Computed values

cubic MgPdSn(110) slab (F-43m, cubic) | r²SCAN | work function 4.17 eV
TcFeAl2 (Fm-3m), (331) surface | r²SCAN | work function 4.51 eV
orthorhombic RuSiAsP(100) slab (Pmc21, orthorhombic) | PBEsol | work function 4.76 eV
hexagonal Co3Ni3GeP2(30-32) slab (P-62m, hexagonal), NM calculation | LDA | work function 4.97 eV
orthorhombic Cu2Al(310) slab (Cmcm, orthorhombic) | r²SCAN | work function 4.47 eV
orthorhombic Mn3NiSb3(101) slab (Pnma, orthorhombic) | r²SCAN | work function 4.48 eV
Nb2VAl (Fm-3m), (211) surface | r2SCAN+rVV10 | work function 3.83 eV
monoclinic Ag2Pd7F18(10-1) slab (P21/c, monoclinic) | r2SCAN+rVV10 | work function 6.67 eV